PET-OMat-S (machine-learned potential) gives CGeSnTi (P3m1) (remark: without LO-TO splitting) a highest zone-center phonon frequency of 649 cm-1.
DFT (LDA) predicts that AlAs2Ga2N (P3m1) has a bulk modulus of 92 GPa.